Formula  Symmetry  Method  Remark  Energy of mixing from Cr4Ru and Cr4Fe in the I4/m structure [meV/atom]
Cr12FeRu2  No. 87  TM  doubtful: it includes the strain energy of another functional's geometry  0.386